First-principles data

crystal	method	remark	result
MoIr3 on GaN(000-1)	r2SCAN	-	energy per unit interface area 1.62 J/m2
amorphous Si0.6Zn0.4O0.97N0.42 on GaN	r2SCAN with hybrid band edges	a learned potential made the glass; this method failed a lab check: barrier for electrons	conduction band step from GaN to Si0.6Zn0.4O0.97N0.42 2.30 eV